the reaction Rh(acac)(CO)2* → Rh(acac)(CO)* + CO* on Rh(211) precovered with 7.3 CO per nm², 1.78 nm² cell, acac: acetylacetonate / optB88-vdW//rev-vdW-DF2 (remark: the same calculation in rev-vdW-DF2 missed its lab check on clean surfaces' barriers; it binds differently on the clean surface) / ΔE_TS relative to the clean surface (gas-phase reference for both): 1.79 eV
rhombohedral perovskite lanthanum aluminate, W incorporated on the Al sublattice / DD-RSH-CAM / maximum stable charge state, q_max: 3 e
H/Si(100)-(2×1) (1 H per dimer atom, then H → I at 5.1 nm⁻²), recoil ejection of SiI from the surface, kick along the outward normal to the group SiI as a whole, which has 3 Si-Si bonds to the surface and whose Si lies 2.35 Å below the highest atom, 1.18 nm² cell at 0 K, one trajectory after a recoil of 28.13 eV, the departing fragment being the kicked atoms with any ligands that hung on them, less any that have broken away / r2SCAN molecular dynamics / sum of the atomic-sphere magnetic moments of the departing fragment at 66.31 fs: 0.05 μ_B / sum of the atomic-sphere magnetic moments of the departing fragment at 76.52 fs: 0.06 μ_B / sum of the atomic-sphere magnetic moments of the departing fragment at 127.59 fs: 0.50 μ_B / sum of the atomic-sphere magnetic moments of the departing fragment at 142.76 fs: 0.56 μ_B
excess argon atom in a-TiN, averaged over structural models, excluding tunneling / RPBE + harmonic transition-state theory on rescaled r2SCAN geometries and vibrations (remark: not checked against measurements; the glass itself settled at a site, which makes this unsure; a most stable site has a host atom moved to another place, and a lower one may have been missed; mostly host atoms move at a saddle, so the prefactor is poor; leaves out a cell with no converged saddle; for H in metallic glasses such barriers are mostly above the measured ones; a learned potential made the glass; may be off by several orders of magnitude) / log10 diffusivity (m²/s, 25 °C): -90.3 / log10 diffusivity (m²/s, 100 °C): -73.6 / log10 diffusivity (m²/s, 400 °C): -44.0
beta-gallium oxide, missing Ga atom complexed with In incorporated on the Ga sublattice, q = -3 e, on the Ga site with 4 O neighbours at 1.84 to 1.87 Å, the Ga site with 4 O neighbours at 1.84 to 1.87 Å, the Ga site with 4 O neighbours at 1.84 to 1.87 Å and the Ga site with 6 O neighbours at 1.94 to 2.08 Å / r²SCAN (remark: such values missed their lab check) / initial-state O 1s core-level binding-energy shift relative to the perfect crystal, averaged over 2 atoms 3.4 Å from the defect center: -1.44 eV / initial-state chemical shift of the oxygen 1s binding energy for one atom 3.9 Å from the centre of the defect, referenced to the perfect lattice: -0.81 eV / initial-state chemical shift of the oxygen 1s binding energy for one atom 5.0 Å from the centre of the defect, referenced to the perfect lattice: -2.45 eV / initial-state chemical shift of the oxygen 1s binding energy for one atom 5.5 Å from the centre of the defect, referenced to the perfect lattice: -2.11 eV
monoclinic hafnium oxide (P2_1/c, #14), Li interstitial complexed with La incorporated on the Hf sublattice, defect charge +1, electron spin 1/2, point symmetry ~C1 / HSE06 / combined contribution of all hafnium atoms to the net spin magnetisation: -0.03 electrons / combined contribution of all lanthanum atoms to the net spin magnetisation: 0.01 electrons / combined contribution of all lithium atoms to the net spin magnetisation: 0.00 electrons / combined contribution of all oxygen atoms to the net spin magnetisation: 1.02 electrons
cubic SrTiO3 (Pm-3m), Pt on Sr's site / r²SCAN (remark: this charge state isn't settled) / nearest-neighbour Pt–O distance, charge state +6: 1.97 angstrom / off-center displacement of Pt (charge state +6): 0.82 angstrom / nearest-neighbour Pt–O distance, charge state +5: 1.96 angstrom / off-center displacement of Pt (charge state +5): 0.92 angstrom / nearest-neighbour Pt–O distance, charge state +1: 2.06 angstrom / off-center displacement of Pt (charge state +1): 0.98 angstrom
cubic boron phosphide, Br incorporated on the P sublattice / r2SCAN with HSE06 band edges / ZPL (e⁻ capture at q = +2): 1.09 eV
single Ge adatom on the Os(0001) surface / r2SCAN+rVV10 (remark: this method missed its lab check on barriers) / hopping barrier along the easiest diffusion direction: 0.290 eV
In-Zn-O in the amorphous phase (In:Zn at. ratio 1:2), Zn atom (bonded to 5 O at 1.98 to 2.39 Å), pristine, quenched model 7 / r²SCAN (remark: such values missed their lab check; a learned potential made the glass) / ⁶⁷Zn C_Q: 34.9 MHz / η_Q: 0.39
single F-for-O substitution in an amorphous InGaZnO4 model obtained by cooling at 270 K ps⁻¹, averaged across sites / HISS (remark: a learned potential made the glass; not checked against measurements; the sites that gave a value needn't be typical) / Fermi level, counted upwards from the conduction band minimum, at which the ion takes two electrons and parts into a neutral O vacancy and a distant ion (charge +1): 0.27 eV
α-cristobalite SiO2(101) with 4.9 single silanols per nm², C atom (in a molecule with no bond to the surface; bonded to 4 C; one of 2 alike) of intact adsorbed 2,2,6,6-tetramethyl-3,5-heptanedione (enol), coverage 0.61 per nm² / HSE06 ΔSCF on r2SCAN+rVV10 geometries (remark: not checked against measurements) / core-level C 1s binding-energy shift (relative to C bonded to 4 C in gaseous Hthd, a mean over 2 such atoms): 0.20 eV
germanium, substitutional Cr, neutral defect with 2 unpaired electrons, concentration 1 × 10²⁰ cm⁻³ / r2SCAN + T-matrix and Boltzmann transport (remark: this method missed its lab check; leaves out scattering by the defect's spin or reorientation) / lattice thermal conductivity at room temperature with defect scattering from the mass difference only: 58.8 W/(m K) / lattice thermal conductivity κ_L at room temperature including only the force-constant perturbation of the defect: 37.8 W/(m K)
polar orthorhombic Hf0.25Zr0.75O2 (space group 29) with cation-site Ba at 3.12% and compensating O vacancies on 1.56% of the O sublattice, cell relaxed to zero stress, single Zr24Hf7BaO63 SQS, lowest-energy polarization inversion path found with no imposed uniformity, 32 f.u. / r2SCAN+rVV10 (remark: not checked against measurements) / energy barrier for polarization reversal: 50.1 meV per formula unit
amorphous 2:1:3 indium-gallium-zinc oxide, O atom (bonded to 3 In and 1 Zn; 3.17 Å from the defect) at an O vacancy holding two H (charge +2; as one H on metal and a hydroxyl; the missing O was bonded to 2 In and 2 Zn; nearest metals In at 2.1 Å, In at 2.2 Å, Zn at 2.6 Å, Zn at 3.1 Å and Zn at 3.2 Å) / LAK on r2SCAN geometries (remark: such values missed their lab check; a learned potential made the glass) / ¹⁷O quadrupole coupling constant (C_Q): 1.97 MHz
substitutional Ni on Al sites at the Σ3 (111)[1-10] STGB in CsCl-structured RuAl, segregant areal density 6.49 nm^-2 / r²SCAN / nearest-neighbour Ni–Ru spacing (minimum): 2.50 angstrom / nearest-neighbour Ni–Al spacing (minimum): 2.98 angstrom / Bader charge on the nickel solute: 0.06 e / solute-induced expansion normal to the boundary (relative to the clean boundary): -0.13 angstrom
hafnon (hafnium silicate), Sb incorporated on the Hf sublattice, charge -2, spin 1/2, about D2d symmetry, nucleus: Si with 4 O at 1.61 to 1.63 Å, 3.66 Å from the atom with the most spin, mean of 4 alike / DD-PBE0 on HSE06 geometries (remark: this charge is never the stable one) / Voronoi atomic spin population ρ: 0.000 electrons
amorphous 10:1:1 indium-gallium-zinc oxide, O atom (bonded to 3 In and 1 Zn; 3.02 Å from the defect) at an O vacancy holding one H (charge +1; as H on metal; the missing O was bonded to 3 In and 1 Zn; nearest metals In at 2.2 Å, In at 2.3 Å, Zn at 2.7 Å, In at 2.7 Å and Zn at 3.6 Å) / HSE06 on r2SCAN geometries (remark: such values missed their lab check; a learned potential made the glass) / ¹⁷O quadrupole coupling constant (C_Q): -3.09 MHz
In-Ga-O in the amorphous phase (In:Ga at. ratio 1:5), O atom (bonded to 1 In and 2 Ga; 3.20 Å from the defect) at interstitial H (charge -1; as a hydroxyl; nearest metals Ga at 2.6 Å, Ga at 2.7 Å, Ga at 2.8 Å, Ga at 2.9 Å and Ga at 3.0 Å) / r²SCAN (remark: not checked against measurements; a learned potential made the glass; metals trap two of the electrons, and in HSE06 such forms are almost never as stable as charge +1; includes a lasting rearrangement of the glass; without the cell's charged background, about 0.2 eV higher per unit of positive charge; with the core hole its sign may differ) / initial-state O 1s core-level binding energy shift relative to the O average in the defect-free film: 0.67 eV / O 1s BE shift (initial state only, same atom, defective minus pristine): 0.30 eV
Sr5Ti4O13 in the Ruddlesden-Popper structure with 1 substitutional Hf on the Ti sublattice per 2-formula-unit cell, σ = 0, SG C2, aristotype RP axes, a ≤ b / LDA (remark: not checked against measurements) / unit cell parameter a: 3.863 angstrom / cell parameter along the b axis: 3.863 angstrom / lattice constant c: 35.796 angstrom / volume per formula unit: 267.15 Å3 / mean metal–anion–metal bridging angle between octahedra: 172.7 °
Al(CH3)3F* → Al(CH3)2F* + CH3* on Pt(111) / harmonic transition-state theory on r2SCAN+rVV10//rev-vdW-DF2 (remark: the same calculation in rev-vdW-DF2 missed its lab check on barriers; a bond is so stretched that an adsorbate may be little more than its pieces) / log10 of the forward rate constant in s⁻¹ at 200 °C: 11.0 / log10 of the forward rate constant in s⁻¹ at 300 °C: 11.2 / log10 of the forward rate constant in s⁻¹ at 400 °C: 11.4 / log10 of the reverse rate constant in s⁻¹ at 300 °C, per site at unit coverages: 4.9
CH3O on Mo(321) with 7.2 preadsorbed Cl atoms per nm², supercell area of 1.11 nm² / optB88-vdW//rev-vdW-DF2 (remark: the same calculation in rev-vdW-DF2 missed its lab check on clean surfaces) / formation energy w.r.t. CH4(g) + H2O(g) + H2(g): -0.47 eV / adsorption energy relative to that on the clean surface (positive = destabilized): 0.45 eV
solid Cr(C7H8)(C7H5N) (C7H8 has SMILES Cc1ccccc1, C7H5N has SMILES N#Cc1ccccc1), molecular crystal, space group Pbca, 8 formula units per primitive cell / rev-vdW-DF2 (remark: this method missed its lab check on differences between like compounds; melting and decomposition are ignored; this method overstates metal-organics' vapor pressures, on average over tenfold; this functional's sublimation energies depend on the pseudopotentials) / base-10 logarithm of the vapor pressure in Pa at 25 °C: -2.9 / base-10 logarithm of the vapor pressure in Pa at 75 °C: -0.3 / base-10 logarithm of the vapor pressure in Pa at 125 °C: 1.7 / base-10 logarithm of the vapor pressure in Pa at 175 °C: 3.2 / subl. temp. (VP = 1 mmHg): 410 K
gas-phase dissociative ionization e⁻ + Ni(vtms)(CO)3 → Ni(CO)3⁺ + SiMe3(vinyl) + 2 e⁻, vtms: vinyltrimethylsilane / PBE0-D3(BJ)//ωB97X-D3(BJ) (remark: not checked against measurements; the double hybrid and the other functionals disagree) / minimum energy thermochemically required for the reaction at 0 K: 8.65 eV
In2O3 in the amorphous phase, In atom (bonded to 6 O; 2.85 Å from the defect) at interstitial H (charge +1; as a hydroxyl; nearest metals In at 2.5 Å, In at 2.6 Å, In at 2.7 Å, In at 2.8 Å and In at 2.9 Å) / LAK on r2SCAN geometries (remark: such values missed their lab check, which had only other elements; a learned potential made the glass) / nuclear quadrupole interaction constant C_Q(¹¹⁵In): -223 MHz
isolated slab with 5 metal-atom layers built from bulk antipolar Pbca ZrO2 in the (001) orientation, Miller indices referred to a 10.1 × 5.3 × 5.1 Å cell, clean surface / LDA on r2SCAN+rVV10 geometries (remark: not checked against measurements; it may have no barrier to the lower form; only metastable) / surface formation energy (mean of both faces): 1.9 J/m2 / energy with respect to the bulk monoclinic (P21/c) phase: 666.0 meV per cation / absolute value of the vacuum-level discontinuity across the film: 0.00 eV
hydroxylated α-Al2O3(0001) (15.3 bridging OH/nm²), loss peak (mostly the O-H stretch of OH bonded to Hf; the higher in wavenumber of 2 such) in the infrared difference spectrum (after less before, reacting groups only, field normal to the surface, 20 cm-1 line width) of the step O-H* + O-Hf(OH)3* → (O)2Hf(OH)2* + H2O (earlier: HfCl4 binds at O-H and loses Cl as HCl, then H2O replaces the grafted group's Cl with OH, releasing HCl (three times)), 1.4 nm² surface cell / r2SCAN+rVV10 (remark: not checked against measurements; the product may have lower forms) / I_IR lost per cell (one line of equal height): 22 km/mol
F_N near the Si3N4/GaN polar-face interfaces, interface 1 (Si3N4 on Ga-polar GaN(0001)), 3.2 Å into the GaN / HISS (remark: one site in one model; shallow levels aren't counted) / stable charge state at the VBM of GaN: 2 e / stable charge state at the CBM of GaN: 0.00 e
GaAl3P4 (P-43m, #215), Sc incorporated on the Ga sublattice, ordered alloy / DD-RSH-CAM / only stable charge state q: 0.00 e
NbSi2 (P6222), Re migration by the vacancy mechanism, on Nb's site, paired with a vacancy of Nb / r²SCAN / Bader atomic charge of rhenium in the transition-state configuration: -1.00 e / m_Re at the TS: 0 μ_B / relaxation volume at the saddle point: 0.3 Å3 / minimum Re-Si distance at the transition state: 2.31 angstrom
SiHI2 adsorbed on Ni-terminated δ-Ni2Si(100) (axes b < a < c) precovered with 5.7 Cl per nm², supercell area of 1.05 nm² / rev-vdW-DF2 / d_min(I–Ni), adsorbate I to surface Ni: 2.65 angstrom / d_min(Si–Ni), adsorbate Si to surface Ni: 2.23 angstrom / d_min(H–Ni), adsorbate H to surface Ni: 1.62 angstrom / longest iodine-silicon bond length in the adsorbate: 2.65 angstrom / Si–H bond length in the adsorbate: 1.62 angstrom
gas-phase reaction Hf(CH3O)(MeCp)2(CH3) + Si(O)(OSiH3)2 → Hf(OSi(CH3)(OSiH3)2)(CH3O)(MeCp)2, second reactant: a molecular model of a silanone, which is an Si=O; surface modeled: silica / collision theory for hard spheres 5 Å across (remark: not checked against measurements; no saddle was found, and the real rate may be far lower) / upper limit to log₁₀ k at 100 °C (high-pressure limit, k in cm³ molecule⁻¹ s⁻¹): -9.7 / upper limit to log₁₀ k at 200 °C (high-pressure limit, k in cm³ molecule⁻¹ s⁻¹): -9.6 / upper limit to log₁₀ k at 300 °C (high-pressure limit, k in cm³ molecule⁻¹ s⁻¹): -9.6 / upper limit to log₁₀ k at 400 °C (high-pressure limit, k in cm³ molecule⁻¹ s⁻¹): -9.5